PBE run on B2 YCu finished: near-Fermi-level density of states (DOS, window half-width ≈ 0.2 eV) = 0.597 states/eV per atom, average v_F = 5.736 10⁵ m/s
PBE+D3(BJ) run on SnPtS4 (C2/m), +3% biaxial strain in the (001) plane finished: effective mass of electrons = 0.45 m_e
SevenNet-0 (machine-learned potential) run on CaSrHf2O6 (P4/mmm) finished: VRH shear modulus G = 90.16 GPa, Hill-averaged Young's modulus = 229.3 GPa, second-order elastic constant C11 = 341.8 GPa, second-order elastic constant C12 = 82.05 GPa, second-order elastic constant C13 = 79.78 GPa, second-order elastic constant C33 = 338.4 GPa
PBEsol run on Ge2SiN4 (P21/m, no. 11) finished: V/N = 12 A^3/atom
PET-OMat-S (machine-learned potential) run on CdZn3S4 (P3m1, no. 156) finished: V/N = 22 A^3/atom
r2SCAN run on Ca2ZrHfO6 (Fm-3m, no. 225) (remark: doubtful) finished: hole conductivity effective mass (directional harmonic mean) = 1.280 m_e
r2SCAN+rVV10 run on Ti2S3Se (P3m1) finished: near-Fermi-level density of states (DOS, window half-width ≈ 0.2 eV) = 0.139 states/eV per atom
PBEsol run on MgTiGeO5 (Amm2, no. 38), +4.5% equibiaxial strain in (100) finished: V/N = 12 A^3/atom